Simulation summary

- Rb$_2$VF$_4$ (space group #139), Ba-on-Rb substitution ($\mathrm{Ba_{Rb}}$), substitution level 1/8: WC (remark: doubtful) total spin moment m$_s$ of the cell 0.021 μ_B, largest on-site spin moment 2.545 μ_B
- MgLaNO (space group #26), neutral missing N atom ($\mathrm{v_{N}}$), relative to the pure elements, supercell of 32 atoms: HSE06 hybrid DFT energy of formation 2.47 eV
- Ag$_7$AuGa$_2$Sb (space group #8): DFT (PBEsol) average volume per atom 17.2 Å³/atom
- Zr$_4$MoIn$_3$ (space group #123), Hf-on-Zr substitution ($\mathrm{Hf_{Zr}}$) (13-fold site), substitution level 1/16: DFT (PBEsol) N(E) within ~0.4 eV of E$_F$ 0.643 states/eV per atom
- Sc$_2$NiIn$_2$Sn$_4$(110) slab (space group #65), 12.4 Å thin film: DFT-LDA N(E) within ~0.2 eV of E$_F$ 0.511 states/eV per atom
- Hf3AlCN (space group P-3m1), B substituting for C, 1 in 8: DFT (PBEsol) (remark: doubtful: the average over energy may be far from the value at the Fermi level itself, and can even change the other way) N(E) within ~0.4 eV of E$_F$ 0.359 states/eV per atom
- orthorhombic ruthenium diboride, Si-on-Ru substitution ($\mathrm{Si_{Ru}}$), doped with 6.25% silicon: EV93 N(E) within ~0.4 eV of E$_F$ 0.261 states/eV per atom
- CuI$_2$Cl (space group #11): r2SCAN meta-GGA bulk modulus K 20 GPa
- CrPd$_2$Au$_6$(001) slab (space group #12), 18.2 Å thin film: TM (remark: not the ground state) computed energy gap 0.00 eV
- Sc5Ge3 (space group Fmmm), Mn substituting for Sc (14-fold site), 1 in 20: PET-OMat-S (machine-learned potential) energy of substitution 1.16 eV
- KAgReBr$_5$Cl (space group #1): DFT (PBEsol) (remark: doubtful) orientationally averaged effective hole mass (harmonic average) 2.637 mₑ
- BaSr$_4$InAl$_5$ (space group #187): r2SCAN meta-GGA N(E) within ~0.4 eV of E$_F$ 0.554 states/eV per atom